monazite-type bismuth phosphate, interstitial O (O_i), in the growth that favours it most by r²SCAN with HSE06 band edges (remark: further charges may be stable) -> formation energy with Fermi level in mid gap 3.11 eV
ordered ZnSe0.25S0.75 [R3m, no. 160], Se-on-Zn antisite (Se_Zn), site 3a at 0 0 0.5, in the growth that favours it most by r²SCAN with HSE06 band edges (remark: further charges may be stable) -> formation energy with Fermi level in mid gap 2.28 eV